compound, system, theory, result
gaseous ReO2Cl3, name: trichlorodioxorhenium, ωB97M-V//ωB97X-D3(BJ), "Re 5d character of the excess-electron orbital in the relaxed anion 54 %; O 2p character of the excess-electron orbital in the relaxed anion 23 %; Cl 3p character of the excess-electron orbital in the relaxed anion 21 %; r_rms (added-electron orbital, anion at its optimized geometry) 1.7 Å"
gaseous ReOF3, name: trifluorooxorhenium, ωB97M-V//ωB97X-D3(BJ), "Re 5d character of the excess-electron orbital in the relaxed anion 77 %; F 2p character of the excess-electron orbital in the relaxed anion 16 %; Re 6s character of the excess-electron orbital in the relaxed anion 5 %; r_rms (added-electron orbital, anion at its optimized geometry) 1.3 Å"
gaseous ReO3Br, name: bromotrioxorhenium, ωB97M-V//ωB97X-D3(BJ), "Re 5d character of the excess-electron orbital in the relaxed anion 48 %; O 2p character of the excess-electron orbital in the relaxed anion 37 %; Br 4p character of the excess-electron orbital in the relaxed anion 8 %; fraction of the relaxed anion's excess-electron orbital outside the occupied free-atom shells 4 %; r_rms (added-electron orbital, anion at its optimized geometry) 1.6 Å"
gaseous ReO2F3, name: trifluorodioxorhenium, ωB97M-V//ωB97X-D3(BJ), "Re 5d character of the excess-electron orbital in the relaxed anion 58 %; O 2p character of the excess-electron orbital in the relaxed anion 21 %; F 2p character of the excess-electron orbital in the relaxed anion 17 %; r_rms (added-electron orbital, anion at its optimized geometry) 1.4 Å"